First-principles data

Formula & Space group & System & Theory & Remark & Result \\
\hline
GaInO4Zn & R3m & Sb atom occupying a Zn lattice site, ordered structure, charge state +2, 1 unpaired electron, free-carrier scattering neglected, defect concentration 1 × 10²⁰ cm⁻³ & PBEsol (partly with r2SCAN force constants) + T-matrix and Boltzmann transport & the same calculation in r2SCAN missed its lab check on dopants that give free carriers; the defect's scattering is probably a little low; leaves out scattering by the defect's spin or reorientation; the real, disordered material conducts heat much less well & mode-averaged phonon-defect scattering rate at 0.5 THz with only the interatomic force constants (IFCs) perturbed 0.091 ns⁻¹; mode-averaged phonon-defect scattering rate at 1 THz with only the interatomic force constants (IFCs) perturbed 1.8 ns⁻¹; mode-averaged phonon-defect scattering rate at 1.5 THz with only the interatomic force constants (IFCs) perturbed 15 ns⁻¹; mode-averaged phonon-defect scattering rate at 2 THz with only the interatomic force constants (IFCs) perturbed 64 ns⁻¹; mode-averaged phonon-defect scattering rate at 3 THz with only the interatomic force constants (IFCs) perturbed 77 ns⁻¹; mode-averaged phonon-defect scattering rate at 4 THz with only the interatomic force constants (IFCs) perturbed 57 ns⁻¹ \\
rock-salt MgO & - & Zr atom occupying a Mg lattice site, q = +1, S = 1/2, n_def = 1 × 10²⁰ cm⁻³, no scattering by free electrons or holes & HSE06 (partly with r2SCAN force constants) + T-matrix and Boltzmann transport & the same calculation in r2SCAN missed its lab check on dopants that give free carriers; the defect's scattering is probably a little low; leaves out scattering by the defect's spin or reorientation & mode-averaged phonon-defect scattering rate at 2 THz with only the interatomic force constants (IFCs) perturbed 0.32 ns⁻¹; mode-averaged phonon-defect scattering rate at 3 THz with only the interatomic force constants (IFCs) perturbed 1.7 ns⁻¹; mode-averaged phonon-defect scattering rate at 4 THz with only the interatomic force constants (IFCs) perturbed 5.3 ns⁻¹; mode-averaged phonon-defect scattering rate at 6 THz with only the interatomic force constants (IFCs) perturbed 20 ns⁻¹; mode-averaged phonon-defect scattering rate at 8 THz with only the interatomic force constants (IFCs) perturbed 66 ns⁻¹; mode-averaged phonon-defect scattering rate at 12 THz with only the interatomic force constants (IFCs) perturbed 170 ns⁻¹ \\
4H-SiC & P63mc & interstitial Ta, 4H polytype, charge +3, no free-carrier scattering, 1e20 defects/cm³ & HSE06 (partly with r2SCAN force constants) + T-matrix and Boltzmann transport & the same calculation in r2SCAN missed its lab check on dopants that give free carriers; the defect's scattering is probably a little low; from a small supercell, whose images affect the defect strongly & mode-averaged phonon-defect scattering rate at 2 THz with only the interatomic force constants (IFCs) perturbed 0.44 ns⁻¹; mode-averaged phonon-defect scattering rate at 3 THz with only the interatomic force constants (IFCs) perturbed 2.8 ns⁻¹; mode-averaged phonon-defect scattering rate at 4 THz with only the interatomic force constants (IFCs) perturbed 12 ns⁻¹; mode-averaged phonon-defect scattering rate at 6 THz with only the interatomic force constants (IFCs) perturbed 120 ns⁻¹; mode-averaged phonon-defect scattering rate at 8 THz with only the interatomic force constants (IFCs) perturbed 160 ns⁻¹; mode-averaged phonon-defect scattering rate at 12 THz with only the interatomic force constants (IFCs) perturbed 210 ns⁻¹ \\
β-Ga2O3 & C2/m & Pb atom occupying a Ga lattice site, q = +1 defects on Ga(oct) sites at 1E20/cm³, excl. free-carrier scattering & HSE06 (partly with r2SCAN force constants) + T-matrix and Boltzmann transport & the same calculation in r2SCAN missed its lab check on dopants that give free carriers; the defect's scattering is probably a little low; the longest shear waves are probably too slow & mode-averaged phonon-defect scattering rate at 1 THz with only the interatomic force constants (IFCs) perturbed 0.098 ns⁻¹ \\
zinc-blende ZnSe & F-43m & interstitial H, charge +1, no free-carrier scattering, 1e20 defects/cm³ & HSE06 (partly with r2SCAN force constants) + T-matrix and Boltzmann transport & the same calculation in r2SCAN missed its lab check on dopants that give free carriers; the defect's scattering is probably a little low; rough, as an atom is too loosely held to be harmonic & mode-averaged phonon-defect scattering rate at 0.5 THz with only the interatomic force constants (IFCs) perturbed 0.52 ns⁻¹; mode-averaged phonon-defect scattering rate at 1 THz with only the interatomic force constants (IFCs) perturbed 28 ns⁻¹; mode-averaged phonon-defect scattering rate at 1.5 THz with only the interatomic force constants (IFCs) perturbed 80 ns⁻¹; mode-averaged phonon-defect scattering rate at 2 THz with only the interatomic force constants (IFCs) perturbed 50 ns⁻¹; mode-averaged phonon-defect scattering rate at 3 THz with only the interatomic force constants (IFCs) perturbed 42 ns⁻¹ \\
diamond cubic Si & - & substitutional Se dopant, neutral, defect concentration 1 × 10²⁰ cm⁻³ & PBEsol (partly with r2SCAN force constants) + T-matrix and Boltzmann transport & the same calculation in r2SCAN missed its lab check; rough, as its electronic state depends on the k-points; the force constants are rough; sensitive to a small gap between the defect's levels & mode-averaged phonon-defect scattering rate at 1 THz with only the interatomic force constants (IFCs) perturbed 0.40 ns⁻¹; mode-averaged phonon-defect scattering rate at 1.5 THz with only the interatomic force constants (IFCs) perturbed 2.4 ns⁻¹; mode-averaged phonon-defect scattering rate at 2 THz with only the interatomic force constants (IFCs) perturbed 11 ns⁻¹; mode-averaged phonon-defect scattering rate at 3 THz with only the interatomic force constants (IFCs) perturbed 160 ns⁻¹; mode-averaged phonon-defect scattering rate at 4 THz with only the interatomic force constants (IFCs) perturbed 91 ns⁻¹; mode-averaged phonon-defect scattering rate at 6 THz with only the interatomic force constants (IFCs) perturbed 80 ns⁻¹ \\
zinc-blende GeSi & - & Au atom occupying a Ge lattice site, modeled as ordered, q = +1 defects at 1E20/cm³, no phonon scattering by electrons or holes & r2SCAN + T-matrix and Boltzmann transport & this method missed its lab check on dopants that give free carriers; rough, as its electronic state depends on the k-points; the real, disordered material conducts heat much less well & mode-averaged phonon-defect scattering rate at 0.5 THz with only the interatomic force constants (IFCs) perturbed 1.3 ns⁻¹; mode-averaged phonon-defect scattering rate at 1 THz with only the interatomic force constants (IFCs) perturbed 79 ns⁻¹; mode-averaged phonon-defect scattering rate at 1.5 THz with only the interatomic force constants (IFCs) perturbed 350 ns⁻¹; mode-averaged phonon-defect scattering rate at 2 THz with only the interatomic force constants (IFCs) perturbed 78 ns⁻¹; mode-averaged phonon-defect scattering rate at 3 THz with only the interatomic force constants (IFCs) perturbed 83 ns⁻¹; mode-averaged phonon-defect scattering rate at 4 THz with only the interatomic force constants (IFCs) perturbed 84 ns⁻¹ \\
wurtzite OZn & - & Pt atom occupying a Zn lattice site, neutral defect with 2 unpaired electrons, Pt moved off its site, 1 × 10²⁰ defects per cm³ & PBEsol (partly with r2SCAN force constants) + T-matrix and Boltzmann transport & the same calculation in r2SCAN missed its lab check; leaves out scattering by the defect's spin or reorientation; sensitive to a small gap between the defect's levels & mode-averaged phonon-defect scattering rate at 1.5 THz with only the interatomic force constants (IFCs) perturbed 84 ns⁻¹; mode-averaged phonon-defect scattering rate at 2 THz with only the interatomic force constants (IFCs) perturbed 33 ns⁻¹; mode-averaged phonon-defect scattering rate at 3 THz with only the interatomic force constants (IFCs) perturbed 45 ns⁻¹; mode-averaged phonon-defect scattering rate at 4 THz with only the interatomic force constants (IFCs) perturbed 54 ns⁻¹ \\